Computed values

Q: What does optB88-vdW//rev-vdW-DF2 give for the reaction cyclo[CH2CH2CH2CHCH2CH2CHCH]* → cod* + H* on Al/Cu-terminated η2-CuAl(001) (axes b < c < a) (cod: 1,5-cyclooctadiene) (remark: not checked against measurements)?
A: The reaction energy at infinite separation of the adsorbed species is 0.41 eV.

Task: estimate the RPBE//rev-vdW-DF2 result for formation of cyclo[CCCHCHCHCH]* and H* from cyclo[CCHCHCHCHCH]* on the Ti5Si3(0001) facet with Si/Ti termination (remark: not checked against measurements; the program warned about an electronic state).
Answer: reaction energy at infinite separation of the adsorbed species -1.70 eV

Q: What does r2SCAN+rVV10//rev-vdW-DF2 give for SiH2Cl2* → SiH2Cl* + Cl* on I-precovered, Si-terminated TaSi2(10-12) (6.5 I/nm²) (lateral cell area: 1.53 nm²) (remark: not checked against measurements; the surface itself rearranges; an adsorbed state may be short-lived; it may split as it lands; the search may have missed a lower arrangement of the layer)?
A: The reaction energy at infinite separation of the adsorbed species is 1.38 eV.

Task: estimate the RPBE//r2SCAN+rVV10 result for the etch step (*N)SiF3 + Cl(g) → *N• + SiClF3(g) (Cl• breaking the last Si-N back bond, from the Si side; once the site has reacted with 2 HF) on amorphous Si3N4 with 4.3 F and 4.3 NH per nm² (bonded neighbors of one Si in the initial state: F (1.57 Å), F (1.58 Å), F (1.58 Å), N (1.67 Å), lateral cell area 1.16 nm²) (remark: not checked against measurements; its edge-sharing tetrahedra may be unusually reactive; one patch of a glass that a learned potential made; one site of one small amorphous model; the surface is metastable, as it has a lower form; without the halogen atom's spin-orbit coupling).
Answer: energy of the separated products relative to the separated reactants -0.21 eV

Q: What does RPBE//rev-vdW-DF2 give for the loss of one H atom from adsorbed COH to the Rh(100) surface, leaving CO* and H* (remark: not checked against measurements)?
A: The reaction energy at infinite separation of the adsorbed species is -0.74 eV.

Q: What does r2SCAN on r2SCAN+rVV10 geometries give for the reaction Si-H + H2 → Si-H + H2 of one molecule with one Si-H bond in amorphous hydrogenated silicon carbonitride (a-SiCN:H) containing 21 at.% hydrogen (Si46N32C26H28 model) (mean value for 3 representative bonds) (remark: the same calculation in r2SCAN+rVV10 missed its lab check on reaction energies; the glass is a bond-switching model; this glass's gap and easiest reactions may be those of defects; an exchange, so it measures only a rearrangement of the glass)?
A: The energy change on reaction (starting from the free gas and the empty glass, by-product lost to the gas phase, negative if energetically favoured) is 0.00 eV.

Task: estimate the r2SCAN+rVV10 result for the reaction Ge-Se + CH3OH → Ge-OCH3 + H-Se of one molecule with one Ge-Se bond in amorphous GeSe (at one 2.42 Å bond picked as typical, with the attacked Ge bonded to 3 Se and 1 Ge, and the leaving Se to 2 Ge at an angle of 93° to the bond) (remark: this method missed its lab check on reaction energies; a learned potential made the glass; other bonds change too).
Answer: energy of reaction from the separated gas molecule and glass, negative when energetically favored 1.70 eV

Task: estimate the optB88-vdW//rev-vdW-DF2 result for cleavage of bromine from surface-bound MoOBr, with MoO and Br both staying adsorbed, on Mo5Si3(110) terminated by silicon (remark: this method puts whole depositions too far uphill).
Answer: reaction energy at infinite separation of the adsorbed species 0.18 eV

Q: What does RPBE//rev-vdW-DF2 give for the reaction BH3* + F* → BH2* + HF* on Ir(211) precovered with 12.8 F per nm² (1.09 nm² cell) (remark: not checked against measurements; the layer rearranges into a higher form than its reference, and a lower one may exist; a bond is so stretched that an adsorbate may be little more than its pieces; an adsorbed state may be short-lived)?
A: The reaction energy at infinite separation of the adsorbed species is 0.00 eV.

Q: What does rev-vdW-DF2 give for the reaction CO* → C* + O* on Si/Ti-terminated C54-TiSi2(131) (axes a < b < c) (remark: not checked against measurements; the surface itself rearranges)?
A: The reaction energy at infinite separation of the adsorbed species is -1.03 eV.

Q: What does ωB97M-V//r2SCAN+rVV10 give for the ligand transfer Cl* + Si(CH3)3(NMe2) → NMe2* + SiCl(CH3)3, which hands NMe2 to a top Cu atom (originally bonded to 3 Cl) on (110)-oriented CuCl surface (A = 1.60 nm² per surface cell) (remark: not checked against measurements; the whole slab distorted, so it may not be the real surface)?
A: The energy change of reaction at infinite separation of reactants and products, using the lowest-energy form of the surface found is 0.43 eV.

Q: What does r2SCAN+rVV10//rev-vdW-DF2 give for MoF3* → MoF2* + F* on the Mo/Si-terminated (110) surface of tetragonal MoSi2 (remark: this method puts whole depositions too far uphill)?
A: The reaction energy at infinite separation of the adsorbed species is 0.26 eV.